Simulation summary

magnesium manganese oxide (MgMnO4) (P-1); r2SCAN meta-GGA; E_form -1.89 eV/atom
NiMn3Ge4O16 (Immm); r2SCAN+U; G 132 GPa; E 337 GPa
titanium aluminum bismuth oxide (Ti7AlBi2O2) (I4/mmm); r2SCAN meta-GGA; net spin moment 0.00 μB per atom
SiNH (R3m); r2SCAN+rVV10; interlayer sliding barrier 0.83 meV/Å^2
terbium sulfide (TbS2) (P2_1/c), (112) surface; r2SCAN meta-GGA (remark: may be polar); surface formation energy 0.70 J/m²
sodium strontium tantalum oxide (NaSr2Ta5O10) (P2_1/m); HSE06 hybrid DFT; theoretical Eg 1.84 eV
SiC (P-3m1), (01-18) surface; r2SCAN meta-GGA (remark: perhaps lowered by a distortion); surface formation energy 3.27 J/m²; vs expt.: SiC (hexagonal, P63mc): mean surface energy = 3 J/m²
Ge4Te3S (P2/c); the study of doping limits (r2SCAN+rVV10, against HSE06's band edges); EC − EF at the n-type doping limit 0.72 eV; p-type dopability limit above the valence band edge -0.62 eV